We ran collision theory for hard spheres 5 Å across on the gas-phase protolysis Cu(iPr-amd) + HCOOH → Cu(HCOO) + HiPr-amd (HiPr-amd: N,N'-diisopropylacetamidine, iPr-amd: N,N'-diisopropylacetamidinate) (remark: not checked against measurements; no saddle was found, and the real rate may be far lower; the pair may be trapped as a complex) and found that its upper bound on log10 k_HPL at 100 °C (k in cm³/molecule/s) is -9.4, its upper bound on log10 k_HPL at 200 °C (k in cm³/molecule/s) is -9.4, its upper bound on log10 k_HPL at 300 °C (k in cm³/molecule/s) is -9.4 and its upper bound on log10 k_HPL at 400 °C (k in cm³/molecule/s) is -9.3.
When H interstitial in amorphous In-Ga-Zn-O (In:Ga:Zn = 4:2:3) is calculated with DFT-HSE06 (remark: a learned potential made the glass; not checked against measurements; some of its traps are shallow in r2SCAN, and may ionise in a larger cell), the σ[E(OH + 2 adjacent trapped e⁻) − E(hydride)] across sites for q = -1 is 0.36 eV.
We ran rev-vdW-DF2 on the transition state for F diffusion into Ni/Si-terminated NiSi(111) (axes b < a < c, the most weakly bound atom of an adsorbed layer of 5.2 F atoms/nm² (4 per cell), with the others left on the surface, between its most stable site up to 2.15 Å deep and that 2.15 to 4.3 Å deep) and found that its Bader charge of the fluorine atom is -0.90 e.
When a stack of WS2, MoS2 and WS2 (bottom to top) in AbA BcB AbA stacking (sites lettered from the bottom, anions in capitals, strained to a common lattice) is calculated with rev-vdW-DF2 (remark: not checked against measurements), the a is 3.168 angstrom, the interlayer adhesion energy per interface is 22.64 meV/Å², the electrostatic potential of the top vacuum region relative to the bottom one is 0.0 mV and the vertical electric polarisation P_2D (upwards taken as positive) is 0.000 pC/m.
When the reaction Mg* + 2 Cl* + 2 C2H6(g) → Mg vacancy + Mg(C2H5)2(g) + 2 HCl(g) at a top Mg atom (originally bonded to 5 Cl) on MgCl2 (10-14) (1.56 nm² supercell) is calculated with rev-vdW-DF2//r²SCAN+rVV10 (remark: r2SCAN+rVV10 missed its lab check on which materials etch), the ΔE_rxn per atom removed (overall reaction) is 7.77 eV.
When MeCHO adsorbed on amorphous SiO2 with 4.1 OH per nm² (coverage 0.69 per nm², intact) is calculated with r²SCAN+rVV10 (remark: one small patch, and a learned potential made the glass; the surface is metastable, as it has a lower form; at best metastable, as a reacted form is lower in r2SCAN+rVV10), the shortest H···O hydrogen-bond distance (surface O-H donor) is 1.72 angstrom, the largest change in carbon-carbon bond length on adsorption is -0.019 angstrom, the largest Δd(C-O) on adsorption is 0.019 angstrom and the largest Δd(C-H) on adsorption is -0.009 angstrom.
We ran r²SCAN-D4//ωB97X-D3(BJ) on the reaction ZnCl2(NH3)(g) + e⁻ → ZnCl2(g) + NH3⁺(g) + 2e⁻ (remark: not checked against measurements) and found that its thermochemical threshold Eth(0 K) is 10.82 eV.
When gaseous RuCp(allyl)⁻ (doublet, anion of: (allyl)(cyclopentadienyl)ruthenium) is calculated with ωB97X-D3(BJ), the net Hirshfeld charge on the Ru atom is 0.22 e, the Cp ligand charge (Hirshfeld) is -0.57 e, the sum of Hirshfeld atomic charges over the allyl ligand is -0.65 e, the Ru Hirshfeld spin population is 0.74, the Hirshfeld spin on Cp is 0.13 and the Hirshfeld spin population on the allyl ligand is 0.13.